| Crystal | Symmetry | Case | Method | Remark | Result |
|---|---|---|---|---|---|
| bare TiSi2 (001) substrate (C54 phase) | - | Cl atom (bonded to W) of intact adsorbed WCl5, coverage = 0.64/nm2 | PBEsol ΔSCF on r2SCAN+rVV10 geometries | its lab check passed, but had no case like this; the thin slab distorts; the surface is metastable, as it has a lower form; at best metastable, as a reacted form is lower; a charge-transfer final state, so the main line may lie higher | Cl 2p3/2 binding energy (referenced to the Fermi level, calibrated to one measured line) 197.53 eV |
| elementary step IrCl3* → IrCl2* + Cl* on Si-covered Ir(111) with 7.8 preadsorbed Si atoms per nm² | - | A = 1.03 nm² | r2SCAN+rVV10//rev-vdW-DF2 | the same calculation in rev-vdW-DF2 missed its lab check on clean surfaces' barriers; the surface itself rearranges; a pose with a barely broken bond is lower; an adsorbed state may be short-lived; it may split as it lands | barrier height from the adsorbed reactant to the transition state 0.12 eV |
| OH-covered monoclinic HfO2(-111) (2.3 terminal OH nm⁻², 2.3 bridging OH nm⁻²) | - | band of the rock of CH3 bonded to Al and Hf (mixed with the rock of CH3 bonded to Al; 2 modes per cell) at the reacting site after the step O-H* + AlMe3 → O-AlMe2* + CH4, simulation cell of 1.3 nm² | r2SCAN+rVV10 | not checked against measurements; the product may have lower forms | infrared intensity per cell for polarization perpendicular to the surface 4.6 km/mol |
| reactant complex of the gas-phase ligand exchange Rh(EtCp)(CO)2 + AlH3 → RhH(CO)2 + AlH2(EtCp) | - | S = 0 | PBE0-D3(BJ)//ωB97X-D3(BJ) | not checked against measurements | relative enthalpy at 298 K (vs. separated reactants) -75.8 kJ mol⁻¹ |
| IrSi | Pnma | free-standing (001) slab, 3.14 nm thick,, 40 atomic planes, Si termination top and bottom, bulk-truncated d12(Si–Ir) = 0.89 Å, 300 K, I ∥ [010] | PBEsol + non-self-consistent spin-orbit coupling on rescaled r2SCAN geometries | not checked against measurements | ballistic-limit G/W (chemical potential shift Δμ = -0.2 eV) 19.6 G₀/nm; ballistic-limit G/W (chemical potential shift Δμ = -0.1 eV) 25.3 G₀/nm; ballistic-limit G/W (chemical potential shift Δμ = +0.1 eV) 25.8 G₀/nm; ballistic-limit G/W (chemical potential shift Δμ = +0.2 eV) 24.9 G₀/nm |
| H⁺ dissociation from aqueous [Ta(HPO4)(OH)4(H2O)]⁻ to form [TaO(HPO4)(OH)3(H2O)]²⁻ | - | ligand, in any protonation state: phosphate | PBE0-D3(BJ)/SMD//B3LYP-D4 with no outer waters and a literature proton hydration energy | the same calculation in ωB97M-V/SMD missed its lab check; the method's mean absolute error on like measurements is 4.1 log units | pKa value at 25 °C 7.7 |
| HfZrO4 | Pc | W substituting for Hf neighboring the O vacancy, polar orthorhombic phase, Hf and Zr in alternate (001) planes, charge 0, spin 1, on the O site with 2 Hf and 2 Zr at a mean 2.19 Å, about C1 symmetry | DD-PBE0 on HSE06 geometries | - | net unpaired spin on all hafnium atoms combined 0.01 electrons; net unpaired spin on all oxygen atoms combined 0.38 electrons; net unpaired spin on all tungsten atoms combined 1.60 electrons; net unpaired spin on all zirconium atoms combined 0.01 electrons |
| tetragonal SrTiO3 | - | Pd substituting for Ti, net charge 0 e | DFT-r2SCAN | - | average Bader charge of 6 O atoms 2.0 Å from the defect center -1.17 e; average Bader charge of 8 Sr atoms 3.4 Å from the defect center 1.63 e; Q_Ti (Bader, single atom at r = 3.9 Å from the defect centre) 2.29 e; Q_O (Bader, single atom at r = 4.5 Å from the defect centre) -1.30 e |
| HfSiO4 | I41/amd | Co on Hf's site, charge -1, spin 2, about C2v symmetry, nucleus: O with 1 Si at 1.59 Å and 1 Hf at 2.01 Å, 2.64 Å from the atom with the most spin, mean of 2 alike | DD-PBE0 on HSE06 geometries | - | isotropic ¹⁷O hyperfine constant A_iso -1.00 MHz; ¹⁷O anisotropic HFCC A_aniso (A∥ = A_iso + 2A_aniso) -1.19 MHz; ¹⁷O NQCC -3.44 MHz; net spin within the atom's Voronoi cell 0.015 electrons |
| gas-phase protolysis MoH2Cp2 + (CH3)2NNH2 → MoH(CH3N(CH3)NH)Cp2 + H2 | - | - | r2SCAN-D4//ωB97X-D3(BJ) | the same calculation in ωB97M-V missed its lab check on activation energies | ΔH‡(298 K) relative to separated reactants on the singlet surface 239.1 kJ mol⁻¹ |
| Nb2N | P-31m | interstitial Ir | DFT-r2SCAN | not checked against measurements; a lower, disordered structure isn't counted | solution energy of Ir relative to bulk Ir 5.86 eV |
| CO loss from adsorbed Rh(hfac)(CO)2, Rh(hfac)(CO)2* → Rh(hfac)(CO)* + CO*, on Rh(111) at an Al precoverage of 11.4 nm⁻² | - | 1.57 nm² cell, hfac: hexafluoroacetylacetonate | rev-vdW-DF2 | the layer has a lower arrangement that the search missed; the surface itself rearranges; the search may have missed a lower arrangement of the layer | breaking Rh-C bond distance at the TS 2.64 Å; imaginary frequency of the transition state (magnitude, rigid slab) 109 cm-1; net charge on the adsorbate at the saddle point (Bader partitioning) -4.09 e; ZPE correction to the forward barrier -0.03 eV |
| ZrSi2 | Cmcm | interstitial P, ground-state site, P source gas: P2 | PBEsol on rescaled r2SCAN geometries | not checked against measurements | solution energy without ZPE correction 1.74 eV; solution energy with zero-point vibrational energy (ZPVE) evaluated at the r2SCAN level 1.77 eV |
| amorphous SiO2 surface with 4.1 OH groups per nm² | - | band of the Si-O stretch of OH bonded to Si (2 modes per cell) at the reacting site after the step O-H* + Si(nPr)(OMe)3 → O-Si(nPr)(OMe)2* + MeOH, simulation cell of 1.5 nm² | rev-vdW-DF2 | not checked against measurements; one small patch, and a learned potential made the glass; the product may have lower forms; less sure, as it couples to atoms that were held | infrared intensity per cell for polarization perpendicular to the surface 87 km/mol |
| amorphous InGaZnO4 generated with a cooling rate of 270 K/ps | - | O atom (neighbours Ga at 1.84 Å (which has 4 O), In at 2.09 Å (4 O), In at 2.17 Å (5 O); 3.3 Å from the defect) at an O vacancy holding one H (charge 0; as H on metal; the missing O was bonded to 2 In, 1 Ga and 1 Zn; nearest metals In at 2.1 Å, Zn at 2.2 Å, In at 2.3 Å, Ga at 3.2 Å and Ga at 3.4 Å) | HSE06 on r2SCAN geometries | a learned potential made the glass; it may ionize in a larger cell; this form is never the stable one in HSE06 | s contribution to the local spin moment in the PAW sphere 0.013 electrons; α minus β p-electron population in the atom's PAW sphere 0.073 electrons |
| zircon-type ZrSiO4 | - | Al substituting for Si neighboring F substituting for O, lowest-energy configuration for each charge state | DD-r2SCAN | not checked against measurements | donor level (+/0) above Ev 0.91 eV; pressure coefficient of ε(+1/0) − EV -6 meV/GPa; pressure derivative of the (+1/0) level depth below the conduction-band minimum 33 meV/GPa |
| indium gallium oxide (amorphous, 2 In per 1 Ga) | - | In atom (bonded to 6 O; 3.51 Å from the defect) at an O vacancy holding one H (charge +1; as H on metal; the missing O was bonded to 4 In; nearest metals In at 2.0 Å, In at 2.2 Å, In at 2.3 Å, In at 2.6 Å and In at 3.6 Å) | LAK on r2SCAN geometries | such values missed their lab check, which had only other elements; a learned potential made the glass | ¹¹⁵In quadrupole coupling C_Q (eQV_zz/h) -126 MHz |
| As2Se3 | C2/m | interstitial Li | DFT-HSE06 | - | nearest-neighbor Li-Se distance (charge state +1) 2.68 Å |
| gallium zinc oxide (amorphous, 5 Ga per 1 Zn) | - | O atom (bonded to 2 Ga and 1 Zn; 3.00 Å from the defect) at an O vacancy (charge 0; the missing O was bonded to 2 Ga and 1 Zn; nearest metals Ga at 1.3 Å, Zn at 1.8 Å, Ga at 2.4 Å, Ga at 2.9 Å and Zn at 3.5 Å) | DFT-r2SCAN | not checked against measurements; a learned potential made the glass; with the core hole its sign may differ | initial-state O 1s core-level binding energy shift relative to the O average in the defect-free film -0.47 eV; ΔEB(O 1s, initial state) with respect to the same site in the defect-free cell 0.08 eV |
| antipolar orthorhombic HfO2 (space group Pbca) doped with Y on 6.25% of cation sites and compensating vacancies on 1.56% of O sites, dopants filling successive adjacent cation planes stacked along the polar-phase c axis | - | unstrained Hf30Y2O63 supercell | HSE06 on r2SCAN+rVV10 geometries | not checked against measurements | highest occupied level relative to that of the polar Pca2_1 phase, aligned at the anions -0.11 eV; conduction band edge relative to that of the polar Pca21 phase, with levels aligned at the anions 0.06 eV |
| SiO2/4H-SiC(11-20) interface | - | C atom (bonded to 3 Si at 1.79 to 1.80 Å; 2.1 Å from the defect's centre; 3.6 Å into the 4H-SiC from the interface) at a Si vacancy (charge -2; spin moment 2 μB; 5.3 Å into the 4H-SiC from the interface) in a stack | r2SCAN ΔSCF on HSE06 geometries | atoms' shifts narrowly missed their lab check; one small model of the interface; the mean of any spin-split line | C 1s core-level shift relative to the mean binding energy inside defect-free 4H-SiC -2.50 eV |
| pristine Al(100) after an uptake of 0.8 O atoms nm⁻² | - | recoil ejection of O from the surface, single trajectory, topmost O bonded to 3 Al atoms of the slab and given 9.129 eV of kinetic energy along the outward normal, 1.27 nm² supercell, T = 0 K | r2SCAN molecular dynamics | - | normal kinetic energy of the O atom at 5.24 fs 8.00 eV; normal kinetic energy of the O atom at 11.12 fs 5.58 eV; normal kinetic energy of the O atom at 17.1 fs 3.61 eV; normal kinetic energy of the O atom at 26.12 fs 2.33 eV; normal kinetic energy of the O atom at 36.97 fs 1.67 eV; normal kinetic energy of the O atom at 47.34 fs 1.32 eV |
| the reaction Si3H8* + Cl* → SiH3SiH2SiH2* + HCl* on Si-terminated TaSi2(10-12) precovered with 7.9 Cl per nm² | - | 1.53 nm² cell | harmonic transition-state theory on rev-vdW-DF2 | this method missed its lab check on clean surfaces' barriers; the surface itself rearranges; the layer rearranges into a lower form than its reference; an adsorbed state may be short-lived; it may split as it lands; the layer has a lower arrangement that the search missed; the barrier may be too high, as the path starts above the reactants' lowest state; the layer rearranges into a higher form than its reference, and a lower one may exist; may include a further rebuilding of the surface; may be too fast, as any rise to the separated fragments isn't counted | log10 k_fwd (s⁻¹ per site, unit coverages) at 200 °C -11.4; log10 k_fwd (s⁻¹ per site, unit coverages) at 300 °C -7.4; log10 k_fwd (s⁻¹ per site, unit coverages) at 400 °C -4.6 |
| diamond-cubic Ge | - | substitutional Cu dopant, at the measured lattice, charge -1, spin 1, about C3v symmetry, nucleus: Ge with 4 Ge at 2.45 to 2.46 Å, 8.0 Å from the atom with the most spin, mean of 6 alike | DFT-HSE06 | the ground state is unsure; probably depends on the cell's size; sensitive to the k-mesh | net spin within the atom's Voronoi cell 0.016 electrons; atomic s spin population ρs (PAW sphere) 0.001 electrons; net p-electron spin within the atom's projector augmented-wave sphere 0.010 electrons; d-projected spin magnetization within the atom's PAW sphere 0.001 electrons |